DFT (r2SCAN) gives the (010) surface of TiCo3Al2 (space group Cmmm) (12.2 Å film) an average nearest-neighbor distance of 2.454 Å, a distance between the top and bottom atomic planes of the slab of 10.39 Å and a minimum distance between any two atoms of 2.412 Å.
DFT (r2SCAN) predicts that the (110) surface of Sr4Mg3Al (space group P4/mmm) (5.7 Å film) has an average nearest-neighbor distance of 3.376 Å, a distance between the top and bottom atomic planes of the slab of 3.448 Å and a minimum distance between any two atoms of 3.308 Å.
DFT (r2SCAN) predicts that the (010) face of Rb₄Hg₂O (space group C2/m, No. 12) (film thickness 4.2 Å) has an average nearest-neighbor distance of 2.668 Å, a distance between the top and bottom atomic planes of the slab of 2.867 Å and a minimum distance between any two atoms of 2.546 Å.
DFT (r2SCAN) gives the (101̄0) face of Cu₂SnBi (space group P3̄m1, No. 164) (film thickness 7.3 Å) an average nearest-neighbor distance of 2.574 Å, a distance between the top and bottom atomic planes of the slab of 6.194 Å and a minimum distance between any two atoms of 2.433 Å.
DFT (r2SCAN) gives the (001) face of La₂Au (space group Pnma, No. 62) (film thickness 14.1 Å) an average nearest-neighbor distance of 3.014 Å, a distance between the top and bottom atomic planes of the slab of 12.61 Å and a minimum distance between any two atoms of 2.964 Å.
DFT (r2SCAN) predicts that the (101̄1) face of BaMg₂Ag₂Ga₂ (space group R3̄m, No. 166) (film thickness 3.9 Å) has an average nearest-neighbor distance of 2.734 Å, a distance between the top and bottom atomic planes of the slab of 3.588 Å and a minimum distance between any two atoms of 2.488 Å.
DFT (r2SCAN) predicts that the (311) face of fcc Ag (film thickness 15.9 Å) has an average nearest-neighbor distance of 2.861 Å, a distance between the top and bottom atomic planes of the slab of 14.65 Å and a minimum distance between any two atoms of 2.827 Å.
DFT (r2SCAN) predicts that the (110) face of Ti₄CuZn (space group P4/mmm, No. 123) (film thickness 6.2 Å) has an average nearest-neighbor distance of 2.641 Å, a distance between the top and bottom atomic planes of the slab of 4.053 Å and a minimum distance between any two atoms of 2.566 Å.
DFT (PBEsol) gives a (001)-oriented film of ZrTiSi (approximately 7 Å thick, indexed in the ordered unit cell, with Hf on the outermost Zr sites) an average nearest-neighbor distance of 2.668 Å, a height difference Δz between the highest and lowest atoms of 4.838 Å and a nearest-neighbour distance from a substitution site to the rest of the slab of 2.688 Å.
DFT (r2SCAN) predicts that the (111) surface of Ni6BSn2 (space group Fm-3m) (4.3 Å film) has an average nearest-neighbor distance of 2.093 Å, a distance between the top and bottom atomic planes of the slab of 2.695 Å and a minimum distance between any two atoms of 1.921 Å.
hybrid DFT (HSE06) predicts that the (100) face of Tl₂ZnF₄ (space group I4/mmm, No. 139) (film thickness 8.2 Å) has an average nearest-neighbor distance of 2.193 Å, a distance between the top and bottom atomic planes of the slab of 7.156 Å and a minimum distance between any two atoms of 1.921 Å.
DFT (PBEsol) gives the (101) face of U₂N₂Te (space group I4/mmm, No. 139) (film thickness 11.0 Å) an average nearest-neighbor distance of 2.369 Å, a distance between the top and bottom atomic planes of the slab of 9.420 Å and a minimum distance between any two atoms of 2.088 Å.
DFT (r2SCAN) gives the (010) face of La₅YAs₆ (space group C2/m, No. 12) (film thickness 6.4 Å) an average nearest-neighbor distance of 2.988 Å, a distance between the top and bottom atomic planes of the slab of 4.219 Å and a minimum distance between any two atoms of 2.977 Å.
r2SCAN+rVV10 predicts that a 2D slab of AuTlBr₄ (space group C2/m, No. 12) (2-layer slab) has an average nearest-neighbor distance of 2.605 Å, a height difference Δz between the highest and lowest atoms of 9.902 Å and an average layer spacing d_avg of 6.418 Å.
DFT (r2SCAN) gives the (112̄0) face of Ba₂Pt₆GeAs (space group R3̄m, No. 166) (film thickness 10.0 Å) an average nearest-neighbor distance of 2.601 Å, a distance between the top and bottom atomic planes of the slab of 9.145 Å and a minimum distance between any two atoms of 2.422 Å.
hybrid DFT (HSE06) gives the (010) face of Lu₂Zr₂O₇ (space group C2/m, No. 12) (film thickness 9.2 Å) an average nearest-neighbor distance of 2.002 Å, a distance between the top and bottom atomic planes of the slab of 8.188 Å and a minimum distance between any two atoms of 1.922 Å.
r2SCAN+D3(BJ) predicts that a 2D slab of ZrSeTe (space group P6₃mc, No. 186) (2-layer slab) has an average nearest-neighbor distance of 2.761 Å, a height difference Δz between the highest and lowest atoms of 9.941 Å and an average layer spacing d_avg of 6.622 Å.
DFT (r2SCAN) predicts that the (100) surface of SrMg2Ag4 (space group I4/mmm) (10.7 Å film) has an average nearest-neighbor distance of 2.838 Å, a distance between the top and bottom atomic planes of the slab of 9.807 Å and a minimum distance between any two atoms of 2.735 Å.
DFT (r2SCAN) predicts that the (110) face of Hf₄CN₃ (space group P4/mmm, No. 123) (film thickness 4.5 Å) has an average nearest-neighbor distance of 2.192 Å, a distance between the top and bottom atomic planes of the slab of 2.530 Å and a minimum distance between any two atoms of 2.139 Å.
DFT (r2SCAN) gives the (112̄0) face of RbBiF₆ (space group R3̄, No. 148) (film thickness 3.9 Å) an average nearest-neighbor distance of 2.095 Å, a distance between the top and bottom atomic planes of the slab of 2.790 Å and a minimum distance between any two atoms of 1.998 Å.
hybrid DFT (HSE06) gives the (001) face of CuIrS₂ (space group C2/m, No. 12) (film thickness 12.2 Å) an average nearest-neighbor distance of 2.250 Å, a distance between the top and bottom atomic planes of the slab of 10.37 Å and a minimum distance between any two atoms of 2.180 Å.
DFT (r2SCAN) gives the (112̄0) face of AuAg₃In (space group R3m, No. 160) (film thickness 10.4 Å) an average nearest-neighbor distance of 2.830 Å, a distance between the top and bottom atomic planes of the slab of 10.02 Å and a minimum distance between any two atoms of 2.765 Å.
DFT (PBEsol) gives a (001)-oriented film of Ca₂PtAs₂ (approximately 10 Å thick, indexed in the ordered unit cell, with Bi on the outermost As sites) an average nearest-neighbor distance of 2.754 Å, a height difference Δz between the highest and lowest atoms of 8.900 Å and a nearest-neighbour distance from a substitution site to the rest of the slab of 2.775 Å.
DFT (PBEsol) predicts that the (010) face of InAlBP₃ (space group Imm2, No. 44) (film thickness 7.4 Å) has an average nearest-neighbor distance of 2.197 Å, a distance between the top and bottom atomic planes of the slab of 5.886 Å and a minimum distance between any two atoms of 1.934 Å.
DFT (r2SCAN) gives the (110) face of Y₅RuCu₄ (space group P4/mmm, No. 123) (film thickness 4.8 Å) an average nearest-neighbor distance of 2.723 Å, a distance between the top and bottom atomic planes of the slab of 2.596 Å and a minimum distance between any two atoms of 2.719 Å.
DFT (r2SCAN) gives the (112̄0) face of VMoMnFeAl (space group R3m, No. 160) (film thickness 4.1 Å) an average nearest-neighbor distance of 2.256 Å, a distance between the top and bottom atomic planes of the slab of 2.493 Å and a minimum distance between any two atoms of 2.109 Å.
DFT (r2SCAN) gives the (112̄0) face of HfZrSbAs (space group P3̄m1, No. 164) (film thickness 9.7 Å) an average nearest-neighbor distance of 2.659 Å, a distance between the top and bottom atomic planes of the slab of 8.338 Å and a minimum distance between any two atoms of 2.544 Å.
DFT (r2SCAN) predicts that the (010) surface of BaZn2Al5 (space group Immm) (11.0 Å film) has an average nearest-neighbor distance of 2.667 Å, a distance between the top and bottom atomic planes of the slab of 9.982 Å and a minimum distance between any two atoms of 2.482 Å.
DFT (r2SCAN) gives the (101) face of bct Sn (space group I4/mmm, No. 139) (film thickness 10.3 Å) an average nearest-neighbor distance of 3.139 Å, a distance between the top and bottom atomic planes of the slab of 7.560 Å and a minimum distance between any two atoms of 3.139 Å.
hybrid DFT (HSE06) predicts that the (001) surface of TlPO3 (space group P21/c) (18.1 Å film) has an average nearest-neighbor distance of 1.777 Å, a distance between the top and bottom atomic planes of the slab of 16.32 Å and a minimum distance between any two atoms of 1.475 Å.
r2SCAN+D3(BJ) predicts that a 2D slab of TaPtS₂Se₂ (space group Cm, No. 8) (4-layer slab) has an average nearest-neighbor distance of 2.437 Å, a height difference Δz between the highest and lowest atoms of 20.98 Å and an average layer spacing d_avg of 5.925 Å.
DFT (r2SCAN) predicts that the (100) surface of La4Pd2Ag5 (space group P2/m) (7.4 Å film) has an average nearest-neighbor distance of 2.808 Å, a distance between the top and bottom atomic planes of the slab of 6.054 Å and a minimum distance between any two atoms of 2.707 Å.